Computed values

formula, symmetry, system, functional, ionization potential [eV]
Cd4ZnSe5, R3m, (11-20) surface, r²SCAN+rVV10, 5.96